Calculated properties

1. Ni20B6Sn3 [Fm-3m], +3% uniaxial strain along [111]: DFT-r2SCAN net spin moment 0.03 Bohr magnetons per atom
2. Sr2InTaO6 [I4/m], on the lattice of Sr2GaTaO6: DFT-PBEsol lowest Γ-point phonon frequency excluding acoustic modes (imaginary reported as negative) -97.99 cm-1, average high-frequency dielectric constant 4.446, direction-averaged n(0) 2.108, optical anisotropy Δn (n_e − n_o) 0.035
3. L10 FeNi [P4/mmm], -3% uniaxial strain along [110], other dimensions held: DFT-PBEsol electronic density of states near the Fermi level (within about 0.2 eV) 0.633 states/eV per atom, average Fermi velocity 4.465 10⁵ m/s, spin polarisation of the electronic states near the Fermi level -18.13 %, maximum atom-resolved spin moment 2.438 μ_B, energy difference ΔE with respect to the unstrained lattice 8.076 meV per atom, uniaxial stress σ (positive in tension) -8.585 GPa; vs observed: unstrained Fe0.5Ni0.5 (alloy, Fm-3m): ordered moment = 2.54 μB (single crystal, for Fe, 300 K, disordered, neutron scattering)
4. Cs2NaYCl6 [Fm-3m]: DFT-PBE CBM effective mass 1.69 m0
5. Cs2NaCrF6 [Fm-3m]: PBE+U net spin moment 0.30 Bohr magnetons per atom
6. Na6CS [P-6m2]: PET-OMat-S (machine-learned potential) mean atomic volume 21.9 Å³/atom
7. NiPdSi2 [P2_1]: PET-OMat-S (machine-learned potential) polycrystalline shear modulus in the Voigt-Reuss-Hill approximation 22.71 GPa, E_VRH 65.00 GPa
8. Li2ZrF6 (dilithium hexafluorozirconate) [P-31m], +0.5% biaxial strain in the (0001) plane: CHGNet 0.3.0 (machine-learned potential) energy difference ΔE with respect to the unstrained lattice 0.159 meV per atom, average in-plane stress (tensile positive) 0.399 GPa